Compound & Space group & System & Method & Remark & Result \\
\hline
Zr-Nb-Rh compound Zr₆NbRh₅ & C2/m & substitutional Sc impurity at the Zr site (Sc_{Zr}) (next to 2 Nb and 6 Rh), 1 in 12 & DFT (r2SCAN) & - & density of states within about 0.4 eV of the Fermi energy 0.690 states/eV per atom \\
triclinic W₂La₂O₉ & - & substitutional Ge impurity at the W site (Ge_{W}) (5-fold site), 1 in 4 & GAM & doubtful: it includes the strain energy of another functional's geometry & substitution energy 4.90 eV \\
yttrium iridium silicide Y₄IrSi₇ & Cmmm & close pair & r2SCAN+rVV10 & - & density of states within about 0.4 eV of the Fermi energy 0.398 states/eV per atom \\
Mn₂LaBSi₂ & P4/mmm & neutral Si-on-B antisite (Si_{B}), 24-atom cell & DFT (r2SCAN) & doubtful: the cells may be in different spin or electronic states, so their differences needn't come from the stated change & density of states within about 0.4 eV of the Fermi energy 0.421 states/eV per atom; spin polarisation in the vicinity of the Fermi level 11.54 %; total spin magnetic moment of the cell 6.887 Bohr magnetons; maximum local spin moment 1.285 Bohr magnetons \\
barium nickel ruthenium germanide BaNiRuGe₂ & I4̄m2 & - & DFT (r2SCAN) & - & unit-cell edge length a 4.054 Å; cell length c 12.67 Å \\
lithium sulphide(112̄0) surface & P6₃/mmc & 5.8 Å film & DFT-PBEsol & - & E_vac − E_VBM 5.01 eV \\
Ca2MnPd9 & P4/mmm & neutral Ca-on-Pd antisite (site 2 of 4), 24-atom cell, from the pure elements & MACE-MPA-0 (machine-learned potential) & - & formation energy -0.35 eV \\
L12 NbIr3 & - & Ir-site Bi, site fraction 1/24 & DFT-PBEsol & - & substitution energy 3.27 eV \\